{"formula": "Ga2LaMg5", "sg": "Immm", "xc": "r2SCAN", "volume [Å³ per atom]": 23.1}
{"formula": "ZnMnF6", "sg": "R-3", "xc": "r²SCAN+U", "volume [Å³ per atom]": 11.7}
{"formula": "Ag2BeSiTe4", "sg": "I-4", "xc": "HSE06+D3", "volume [Å³ per atom]": 26.5}
{"formula": "Ag3NO3Se", "sg": "R3c", "xc": "r²SCAN+rVV10", "volume [Å³ per atom]": 14.5}